{"compound": "NaPtSb", "space_group": "P4/nmm", "system": "no spin", "method": "DFT-r2SCAN", "density [g/cm^3]": 7.91, "cohesive energy of the solid [eV/atom]": 3.58, "Fermi-level density of states [per eV per atom]": 0.53}
{"compound": "Cu₂KClF₅", "space_group": "Cc", "method": "r2SCAN+rVV10", "density [g/cm^3]": 3.47, "E_hull (compound itself excluded from the hull) [meV per atom]": 70, "cohesive energy of the solid [eV/atom]": 3.58}
{"compound": "Bi₃AgTe₃S₂", "space_group": "P2₁/m", "method": "DFT-PBE", "calculated minimum direct energy gap [eV]": 0.71}
{"compound": "Bi₂AuRhTh₂", "space_group": "P4̄m2", "method": "r2SCAN+D4", "cell volume per atom [Å³ per atom]": 28}
{"compound": "copper(II) sulphide (CuS)", "space_group": "P6₅22", "method": "DFT-PBE", "net spin moment [μ_B/atom]": 0.0}
{"compound": "MnCl2", "space_group": "Pnnm", "method": "r2SCAN+U", "energy of the lowest non-ferromagnetic order relative to the ferromagnetic state [meV per magnetic atom]": -28.6}
{"compound": "TiLiCl₃", "space_group": "R32", "method": "r2SCAN+U+rVV10", "formation energy from the elements [eV/atom]": -1.9}
{"compound": "rutile vanadium(IV) oxide", "space_group": "P4₂/mnm", "method": "DFT-r2SCAN", "largest local moment [μB]": 0.89, "saturation magnetisation μ_0M_s [T]": 0.40, "abs(P(E_F)) [%]": 100, "energy of the lowest non-ferromagnetic order relative to the ferromagnetic state [meV per magnetic atom]": 43}